First-principles data

| compound | space group | system | theory | remark | result |
|---|---|---|---|---|---|
| CaLaAl | P63/mmc | - | r²SCAN | - | density 3.77 g/cm³; energy above competing phases -18 meV/atom; cohesive energy 3.53 eV/atom; states at Fermi level 0.19 per eV per atom |
| Sn4Cu3BaO12 | Im-3, #204 | - | r²SCAN+U | - | density 7.11 g/cm³; energy above competing phases 38 meV/atom |
| CaRh2Ge2 | I4/mmm | (103) surface | r²SCAN | - | surface energy 1.22 J/m2 |
| Li3GdI3Br3 | Cm | - | r²SCAN+rVV10 | - | shear modulus 11 GPa; Young's modulus 27 GPa |
| Ti5Ge4 | Pnma | (111) surface | r²SCAN | - | surface energy 1.84 J/m2 |
| ilmenite-type SnCaO3 | - | - | DD-RSH-CAM with spin-orbit coupling | - | calculated excess of the least direct gap over the band gap by DD-RSH-CAM 0.24 eV |
| (11-20)-oriented IrRu5 surface | P-62m, #189 | - | r²SCAN | - | surface energy 3.20 J/m2 |
| Pt2MnSc | Fm-3m, #225 | - | r²SCAN | - | energy of formation -1.00 eV/atom |
| Tl2HgSnSe4 | I-42m | - | DD-RSH-CAM with spin-orbit coupling | - | calculated excess of the least direct gap over the band gap by DD-RSH-CAM 0.00 eV |
| zinc blende CdS | - | - | r²SCAN | no self-trapped carrier was found | hole self-trapping energy 0.00 eV |
| NbHTe2 | R3m, #160 | - | r²SCAN+rVV10 | - | bulk modulus 43 GPa |
| AuPdSb2 | P-3m1, #164 | - | r²SCAN | - | net moment 0.00 μB/atom |
| Ru3Al2Ge | Cmmm | - | r²SCAN | - | volume 13.3 Å³/atom |
| La3CO2 | Immm | - | r²SCAN | - | volume 18.4 Å³/atom |
| CuNb4Si | P4/mcc, #124 | - | r²SCAN+rVV10 | - | shear modulus 96 GPa; Young's modulus 248 GPa |
| MgSiAsP | I212121 | - | r²SCAN+rVV10 | - | volume 21.9 Å³/atom |
| InLa3Ge | Fmm2, #42 | - | r²SCAN | - | shear modulus 24 GPa; Young's modulus 62 GPa |
| Ga5Gd3O12 garnet | - | interstitial fluorine atom | r²SCAN | with the framework broken | binding energy of one added F atom -0.19 eV |
| IrTi | Cmmm, #65 | - | r²SCAN | - | energy of formation -0.96 eV/atom |
| La2S3 | Pnma | (301) surface | r²SCAN | - | surface energy 0.70 J/m2 |
| AlCo4Zr | F-43m, #216 | NM calculation | r²SCAN | - | calculated band gap 0.00 eV |
| Pd3SrP16F48 | F-43m, #216 | - | r²SCAN+rVV10 | - | volume 17.8 Å³/atom |
| Sn3Li4S8 | R-3m, #166 | - | the study of doping limits (r²SCAN, against HSE06's band edges) | - | n-type doping limit below the conduction-band bottom 0.12 eV; p-type doping limit above the valence-band top 1.04 eV; lower doping limit 0.12 eV |
| CdLi2SiTe4 | I-42m, #121 | - | HSE06+D3 | - | calculated least direct gap 2.26 eV; calculated band gap with spin-orbit coupling 1.90 eV; density 4.89 g/cm³; energy above competing phases 20 meV/atom |
| SnBi12O20 | I23, #197 | iron on the bismuth site | the study of a defect (r²SCAN, against HSE06's band edges) | - | defect's formation energy in mid-gap, under the growth that favours it 1.33 eV |
| Ti2MoSi6 | C222 | - | r²SCAN | - | net moment 0.00 μB/atom |
| Nb3HfC4 | Pm-3m, #221 | interstitial sulfur atom | r²SCAN | with one C atom pushed out of its site, with the framework broken | binding energy of one added S atom -4.12 eV |
| LuNaS2 | R-3m, #166 | - | G0W0 from r²SCAN | - | calculated excess of the least direct gap over the band gap by G0W0, before the exciton 1.05 eV |
| (310)-oriented Cr2ZnO4 surface | Fd-3m, #227 | - | HSE06, as a correction to r²SCAN+rVV10 | about 1.5 eV less on a face of like energy | ionisation energy by HSE06 6.74 eV; electron affinity by HSE06 at the most stable face 2.13 eV |
| Sc2GeO5 | C2/c | (100) surface | band alignment (HSE06, as a correction to r²SCAN) | about 0.8 eV more on a face of like energy | barrier for holes from InP by HSE06 2.09 eV |
| Sr6SnO8 | Fm-3m | - | r²SCAN | - | volume 17.4 Å³/atom |
| Ba3Zr2S7 | I4/mmm | (001) surface | r²SCAN+rVV10 | - | surface energy 0.47 J/m2 |